cubic Mg3CdTe4 (magnesium cadmium telluride) in P-43m, cubic, C_{Mg}, alloy with an ordered atomic arrangement / r2SCAN+rVV10 with HSE06 band edges (remark: a charge may not be stable) / lowest stable charge -3 e
4H-SiC in P63mc, Sc on Si's site next to Si on C's site, 4H polytype, charge +4, Cs symmetry, atom: the defect's Si, with 4 C, 1 Sc and 3 Si as neighbours / r2SCAN meta-GGA (remark: further local modes may be missing) / single-atom (Einstein) wavenumber (stiffest axis, with all other atoms held) 574 cm-1 / single-atom (Einstein) wavenumber (middle axis, with all other atoms held) 538 cm-1 / single-atom (Einstein) wavenumber (softest axis, with all other atoms held) 475 cm-1